First-principles data

We ran r²SCAN on Zr₅HfN₈ (R-3m) and found that its shear modulus μ is 92 GPa and its Young modulus is 242 GPa.
When Ga₂SiS (I-42d) is calculated with r²SCAN, the shear modulus μ is 41 GPa and the Young modulus is 102 GPa.
When Mn₅CoS₄ (Pm) is calculated with r²SCAN, the shear modulus μ is 33 GPa and the Young modulus is 87 GPa.
We ran r2SCAN+U on VPt₂O₆ (I4/m) and found that its shear modulus μ is 42 GPa and its Young modulus is 115 GPa.
We ran r²SCAN on ReW₃TaHf (R3m) and found that its shear modulus μ is 96 GPa and its Young modulus is 257 GPa.
We ran r2SCAN+rVV10 on K2MgTe4 (I-42d) and found that its shear modulus μ is 6 GPa and its Young modulus is 16 GPa.
We ran r²SCAN on Sr₂ZrTiB₄O₁₂ (R-3) and found that its shear modulus μ is 43 GPa and its Young modulus is 115 GPa.
When V₂CaO₆ (C2/m) is calculated with r²SCAN, the shear modulus μ is 29 GPa and the Young modulus is 68 GPa.
We ran r2SCAN+rVV10 on AuAgAs₂Te₂ (P-1) and found that its shear modulus μ is 20 GPa and its Young modulus is 50 GPa.
When SrGa2As2 (P63/mmc) is calculated with r²SCAN, the shear modulus μ is 43 GPa and the Young modulus is 103 GPa.
When InCd (R-3m) is calculated with r2SCAN+rVV10, the shear modulus μ is 17 GPa and the Young modulus is 45 GPa.
When Ga₂Co₂GeO₈ (C2/m) is calculated with r2SCAN+U, the shear modulus μ is 96 GPa and the Young modulus is 243 GPa.
We ran r²SCAN on GaZnAgS₃ (Cm) and found that its shear modulus μ is 26 GPa and its Young modulus is 70 GPa.
When PbTe (P63/mmc) is calculated with r2SCAN+rVV10, the shear modulus μ is 24 GPa and the Young modulus is 61 GPa. Experiment gives PbTe (Fm-3m) a shear modulus of 22.6 GPa and a Young's modulus of 56.9 GPa.
We ran r²SCAN on Nd₂SrB₁₅H₂ (I4/mmm) and found that its shear modulus μ is 93 GPa and its Young modulus is 225 GPa.
When Cu₂SiO₄ (I4₁/amd) is calculated with r2SCAN+U, the shear modulus μ is 62 GPa and the Young modulus is 158 GPa.
We ran r²SCAN on Ga₃Zr₅ (P6₃/mcm) and found that its shear modulus μ is 72 GPa and its Young modulus is 179 GPa.
We ran r²SCAN on AlBiBa₂Te₃Se₂ (Cmc2₁) and found that its shear modulus μ is 15 GPa and its Young modulus is 40 GPa.
We ran r2SCAN+rVV10 on IrScSe₃ (P2₁/c) (ISPIN = 1) and found that its shear modulus μ is 46.1 GPa and its Young modulus is 120 GPa.
We ran r²SCAN on SnRuTiMg (F-43m) and found that its shear modulus μ is 41.7 GPa and its Young modulus is 114 GPa.
When LiScMo3O8 (P63mc) is calculated with r2SCAN+U, the shear modulus μ is 85 GPa and the Young modulus is 219 GPa.
We ran r2SCAN+rVV10 on α-Ti₄Bi₂O₁₁ and found that its shear modulus μ is 70 GPa and its Young modulus is 178 GPa.
When Y6MgNi2 (Immm) is calculated with r²SCAN, the shear modulus μ is 19 GPa and the Young modulus is 52 GPa.
When Ru₂BaGe₂ (I4/mmm) is calculated with GGA-PBEsol, the shear modulus μ is 51 GPa and the Young modulus is 123 GPa.
When alpha-Zn₂SiO₄ is calculated with GGA-PBEsol, the shear modulus μ is 34 GPa and the Young modulus is 95 GPa.
We ran r²SCAN on TiZr₃Te₄ (P-6m2) and found that its shear modulus μ is 58 GPa and its Young modulus is 145 GPa.
We ran r²SCAN on GdFeNi4 (Cmmm) and found that its shear modulus μ is 73 GPa and its Young modulus is 188 GPa.
When Zr₄Hf₂CsAs₃Te₆ (C2/m) is calculated with GGA-PBEsol, the shear modulus μ is 15 GPa and the Young modulus is 37 GPa.
We ran r²SCAN on LaTmSc2O6 (Pmc21) and found that its shear modulus μ is 85 GPa and its Young modulus is 220 GPa.
We ran r²SCAN on Rb3ReO5 (P21/c) and found that its shear modulus μ is 8 GPa and its Young modulus is 22 GPa.
When Ag3SbS4 (Pmn21) is calculated with r²SCAN, the shear modulus μ is 12 GPa and the Young modulus is 33 GPa.
We ran GGA-PBEsol on Al₃ScN₄ (Pmn2₁) and found that its shear modulus μ is 83 GPa and its Young modulus is 217 GPa.